Formula  Symmetry  Case  Functional  Computed band gap Eg [eV]
HfCo6Ga5 (010)  Cmmm, orthorhombic  t_film = 18.3 Å  GGA-PBEsol  0.0
BaRh2Zn (11-20)  R3m, rhombohedral  t_film = 6.6 Å  HISS+SOC  0.0